Computed values

With r²SCAN, we obtain for BaIrIn4 (Pmma) a ΔE_f of -0.5 eV atom⁻¹.
Calculations on Er3AuGeS7 (P63) with GGA-PBEsol yield a mass density of 7.01 g/cc.
With HSE, we obtain for CsAlH4 (F-43m) a theoretical band gap of 5.7 eV.
With r²SCAN, we obtain for Tc7CuSi13 (Cc) a theoretical band gap of 0.4 eV.
With GGA-PBEsol, we obtain for NiMnN (P4/mmm) a thermal pressure coefficient at 300 K (PBEsol) of 4.45 MPa/K.
With r²SCAN+rVV10, we obtain for Ag2PbHgCl6 (R3) a volume per atom of 26 Å³ per atom.
Calculations on NaGaO2 (Pna21) with HSE yield a theoretical direct band gap of 4.69 eV.
With r²SCAN, we obtain for CaCo2B2 (I4/mmm) a mass density of 4.82 g/cc, a decomposition energy ΔE_d (compound minus competing phases) of -15 meV per atom, a cohesive energy of the solid of 5.13 eV atom⁻¹ and a DOS at the Fermi level of 0.16 per eV per atom.